When Ga3Fe2Mn (space group #65) is calculated with PBEsol+DMFT at 600 K with a fixed double counting, paramagnetic, the paramagnet's gap by DMFT is 0.0 eV, the largest instantaneous local moment along one axis by DMFT is 3.16 μB and the lasting local moment by DMFT is 2.85 μB.
We ran PBEsol+DMFT at 600 K with a fixed double counting, paramagnetic on PdCo2Nb (space group #166) and found that its paramagnet's gap by DMFT is 0.0 eV, its mass enhancement by DMFT is 1.64, its electronic heat capacity coefficient γ by DMFT, per formula unit is 18.0 mJ/(mol K²), its largest instantaneous local moment along one axis by DMFT is 1.76 μB and its paramagnet's largest lasting local moment along one axis by DMFT is 0.40 μB.